Compound  Symmetry  Method  Remark  Result  experiment
Sr₂CrRuO₆  P6₃mc  r2SCAN meta-GGA  -  largest atomic moment 2.00 μB; magnetisation 0.00 T  -
Sc₂CoSi₂  C2/m  r2SCAN meta-GGA  the magnetic order is undecided  largest atomic moment 0.66 μB; magnetisation 0.02 T; size of the spin polarisation at Fermi level 29 %; lead of parallel spins over the best other order 0.0 meV per magnetic atom  -
Co2MnO4  P4122  r²SCAN+U  -  largest atomic moment 2.63 μB; magnetisation 0.48 T; lead of parallel spins over the best other order -35 meV per magnetic atom  Co2MnO4 (spinel, Fd-3m): saturation moment per atom 0.0057 μB
Mn₂IrPt  P4/mmm  r2SCAN meta-GGA  -  largest atomic moment 3.79 μB; magnetisation 0.00 T; size of the spin polarisation at Fermi level 0.00 %; lead of parallel spins over the best other order -117 meV per magnetic atom  -